Simulation summary

When stannite Cu2CdSnS4 (I-42m) is calculated with DFT (LDA), the wavenumber of the lowest-lying optical phonon at the Brillouin zone centre (negative if imaginary) is 62.59 1/cm.
We ran DFT-PBEsol on ordered CaPd2Si0.5Ge0.5As (Amm2) and found that its DOS within ~0.4 eV of EF is 0.461 states/eV per atom, its shear modulus (VRH average) is 30.97 GPa, its VRH-averaged elastic modulus E is 84.51 GPa, its frequency of the highest optical mode at Γ in the computed cell is 346.9 1/cm, its ΔE_mix vs. I4mm CaPd2SiAs and I4mm CaPd2GeAs is -0.330 meV atom⁻¹ and its Poisson's ratio (Voigt–Reuss–Hill average) is 0.365.